First-principles data

Tl4AgGaTe4 (P-42m)
functional: r2SCAN
formation energy from the elements: -0.33 eV atom⁻¹

Rh4PbBi3 (#187)
functional: PBEsol
formation energy from the elements: -0.14 eV atom⁻¹

BaCo(SO4)2 (#148)
functional: r²SCAN+U
formation energy from the elements: -2.04 eV atom⁻¹

Cu3MoO6 (Pa-3)
functional: r²SCAN+U
formation energy from the elements: -1.24 eV atom⁻¹